First-principles data

Formula; Space group; System; Theory; Remark; Result
wurtzite GaN; P63mc; Cd on Ga's site next to Zn on Ga's site, charge 0, spin 1, about C1 symmetry, nucleus: Ga with 4 N at 1.93 to 1.95 Å, 1.93 Å from the atom with the most spin, mean of 2 alike; HSE; -; "spin density integrated over the atom's Voronoi cell -0.004 electrons; local s-channel spin population (PAW-sphere projection) -0.005 electrons; p contribution to the site's PAW-sphere spin magnetisation -0.009 electrons; d contribution to the site's PAW-sphere spin magnetisation 0.009 electrons"
rock-salt MgO; -; complex formed by a titanium-for-magnesium substitution and a boron-for-magnesium substitution (Ti_Mg–B_Mg), charge +2, spin 1/2, about C1 symmetry, nucleus: Ti with 6 O at 1.97 to 2.15 Å, part of the defect and with the most spin; r2SCAN on HSE06 geometries; -; spin density integrated over the atom's Voronoi cell 0.884 electrons
diamond-cubic Ge; -; substitutional cadmium dopant (Cd_Ge), at the measured lattice, charge 0, spin 1, about C3v symmetry, nucleus: Ge with 4 Ge at 2.45 to 2.46 Å, 3.94 Å from the atom with the most spin, mean of 6 alike; r2SCAN on HSE06 geometries; "probably depends on the cell's size; sensitive to the k-mesh"; spin density integrated over the atom's Voronoi cell 0.032 electrons
tetragonal GeO₂; -; silver-for-germanium substitution (Ag_Ge), charge 0, spin 1/2, about D2h symmetry, nucleus: Ag with 6 O at 1.96 to 2.05 Å, part of the defect and with the most spin; DD-PBE0 on HSE06 geometries; -; spin density integrated over the atom's Voronoi cell 0.412 electrons
HfO₄Zr; Pc; complex formed by a lanthanum-for-zirconium substitution and an aluminum-for-hafnium substitution (La_Zr–Al_Hf), polar orthorhombic phase, Hf and Zr in alternate (001) planes, charge -1, spin 1/2, about C1 symmetry, nucleus: Hf with 7 O at 2.02 to 2.35 Å, 3.65 Å from the atom with the most spin; PBEsol on HSE06 geometries; this charge is never the stable one; spin density integrated over the atom's Voronoi cell 0.000 electrons
hexagonal La₂O₃; -; complex formed by a vacancy on the oxygen sublattice and a hafnium-for-lanthanum substitution (V_O–Hf_La), charge 0, spin 1/2, on the O site with 4 La at a mean 2.39 Å, about Cs symmetry, nucleus: La with 6 O at 2.37 to 2.79 Å, with the most spin, mean of 2 alike; PBEsol on HSE06 geometries; this charge is never the stable one; spin density integrated over the atom's Voronoi cell 0.115 electrons
monoclinic HfO₂; -; complex formed by an yttrium-for-hafnium substitution and a titanium-for-hafnium substitution (Y_Hf–Ti_Hf), charge 0, spin 1/2, about C1 symmetry, nucleus: Y with 7 O at 2.15 to 2.46 Å, part of the defect, 4.54 Å from the atom with the most spin; PBEsol on HSE06 geometries; a lower, rearranged state exists; spin density integrated over the atom's Voronoi cell 0.006 electrons
4H-CSi; -; tantalum interstitial defect (Taᵢ), 4H polytype, charge +2, spin 1/2, about Cs symmetry, nucleus: Ta with 6 C at 2.03 to 2.50 Å and 5 Si at 2.26 to 2.51 Å, part of the defect and with the most spin; r2SCAN on HSE06 geometries; -; spin density integrated over the atom's Voronoi cell 0.374 electrons
zircon-type O₄SiZr; -; complex formed by an yttrium-for-zirconium substitution and a fluorine-for-oxygen substitution (Y_Zr–F_O), charge +1, spin 1/2, about C1 symmetry, nucleus: Si with 4 O at 1.62 to 1.66 Å, 3.03 Å from the atom with the most spin; PBEsol on HSE06 geometries; -; spin density integrated over the atom's Voronoi cell -0.003 electrons
anatase O₂Ti; I4₁/amd; vanadium-for-titanium substitution, charge +2, spin 1/2, about C1 symmetry, nucleus: Ti with 6 O at 1.84 to 2.07 Å, 2.07 Å from the atom with the most spin; r2SCAN on HSE06 geometries; a lower, rearranged state exists; spin density integrated over the atom's Voronoi cell -0.025 electrons
zincite (OZn); -; palladium-for-zinc substitution (Pd_Zn), charge +2, spin 1, about C3v symmetry, nucleus: Pd with 5 O at 1.99 to 2.01 Å, part of the defect and with the most spin; DD-PBE0 on HSE06 geometries; -; spin density integrated over the atom's Voronoi cell 0.926 electrons
wurtzite AlN; P63mc; Ca on Al's site next to Y on Al's site, charge +1, spin 1, about Cs symmetry, nucleus: Y with 5 N at 2.13 to 2.96 Å, part of the defect, 4.67 Å from the atom with the most spin; DD-PBE0 on HSE06 geometries; -; spin density integrated over the atom's Voronoi cell 0.000 electrons
alpha-quartz O₂Si; P3₂21; complex formed by a sulfur-for-oxygen substitution and a nitrogen-for-oxygen substitution (S_O–N_O), charge 0, spin 1/2, about C1 symmetry, nucleus: Si with 3 O at 1.60 to 1.61 Å and 1 S at 2.09 Å, 4.33 Å from the atom with the most spin; DD-PBE0 on HSE06 geometries; -; spin density integrated over the atom's Voronoi cell 0.011 electrons
zinc-blende GeSi; -; cobalt-for-silicon substitution (Co_Si), an ordered alloy, charge -2, spin 3/2, about Td symmetry, nucleus: Si with 4 Ge at 2.39 to 2.40 Å, 7.86 Å from the atom with the most spin, mean of 12 alike; r2SCAN on HSE06 geometries; -; spin density integrated over the atom's Voronoi cell 0.007 electrons
rutile O₂Sn; P4₂/mnm; gold-for-tin substitution (Au_Sn), charge 0, spin 1/2, about C2h symmetry, nucleus: Sn with 6 O at 2.05 to 2.09 Å, 3.71 Å from the atom with the most spin, mean of 4 alike; r2SCAN on HSE06 geometries; -; spin density integrated over the atom's Voronoi cell 0.001 electrons
Si-I; -; complex formed by a nitrogen interstitial defect and a substitutional bismuth dopant (Nᵢ–Bi_Si), charge +1, spin 1/2, about Cs symmetry, nucleus: Si with 1 N at 1.73 Å and 3 Si at 2.30 to 2.56 Å, with the most spin; HSE; sensitive to the k-mesh; "spin density integrated over the atom's Voronoi cell 0.342 electrons; local s-channel spin population (PAW-sphere projection) 0.015 electrons; p contribution to the site's PAW-sphere spin magnetisation 0.124 electrons; d contribution to the site's PAW-sphere spin magnetisation 0.002 electrons"
monoclinic O₂Zr; P2₁/c; silver-for-zirconium substitution (Ag_Zr), charge -2, spin 1/2, about C1 symmetry, nucleus: Ag with 4 O at 2.07 to 2.21 Å, part of the defect and with the most spin; HSE; -; "spin density integrated over the atom's Voronoi cell 0.527 electrons; local s-channel spin population (PAW-sphere projection) -0.005 electrons; p contribution to the site's PAW-sphere spin magnetisation -0.003 electrons; d contribution to the site's PAW-sphere spin magnetisation 0.544 electrons"
zinc-blende AsGa; F4̄3m; manganese-for-gallium substitution (Mn_Ga), charge -1, spin 5/2, about Td symmetry, nucleus: Ga with 4 As at 2.45 to 2.46 Å, 6.93 Å from the atom with the most spin, mean of 12 alike; r2SCAN on HSE06 geometries; -; spin density integrated over the atom's Voronoi cell 0.000 electrons
C; Fd-3m; Mo on C's site, charge +1, spin 1/2, about C2v symmetry, nucleus: Mo with 12 C at 1.85 to 2.57 Å, part of the defect and with the most spin; PBEsol on HSE06 geometries; -; spin density integrated over the atom's Voronoi cell 0.713 electrons
tetragonal O₃SrTi; -; rhenium-for-titanium substitution (Re_Ti), charge +2, spin 1/2, about C1 symmetry, nucleus: Ti with 6 O at 1.89 to 2.01 Å, 3.95 Å from the atom with the most spin; DD-PBE0 on HSE06 geometries; some of the distortion may be the host's own; spin density integrated over the atom's Voronoi cell 0.015 electrons
cubic O₃Y₂; -; complex formed by a silicon-for-yttrium substitution and an aluminum-for-yttrium substitution (Si_Y–Al_Y), charge 0, spin 1/2, on the Y site with 6 O at a mean 2.28 Å and the Y site with 6 O at a mean 2.28 Å, about C1 symmetry, nucleus: Al with 5 O at 1.84 to 2.08 Å, part of the defect, 5.55 Å from the atom with the most spin; PBEsol on HSE06 geometries; this charge is never the stable one; spin density integrated over the atom's Voronoi cell 0.002 electrons
zinc-blende GaP; -; complex formed by a zinc-for-gallium substitution and a zinc-for-gallium substitution (Zn_Ga–Zn_Ga), charge -1, spin 1/2, about C2v symmetry, nucleus: P with 3 Ga at 2.34 to 2.36 Å and 1 Zn at 2.39 Å, 3.82 Å from the atom with the most spin, mean of 2 alike; r2SCAN on HSE06 geometries; probably depends on the cell's size; spin density integrated over the atom's Voronoi cell 0.082 electrons
HfO₄Si; I4₁/amd; vanadium-for-hafnium substitution, charge 0, spin 1/2, about D2d symmetry, nucleus: Si with 4 O at 1.63 Å, 3.55 Å from the atom with the most spin, mean of 4 alike; PBEsol on HSE06 geometries; -; spin density integrated over the atom's Voronoi cell 0.002 electrons